Computed values

crystal & space group & case & theory & remark & surface energy [J/m²] \\
\hline
(010) Pt$_5$NiGe$_3$ surface & Amm2 & 5.8 Å film & HISS & doubtful: it includes the strain energy of another functional's geometry & 1.50 \\
(010) Ba$_3$Ge$_4$ surface & Immm & 12.4 Å film & r²SCAN & - & 0.81 \\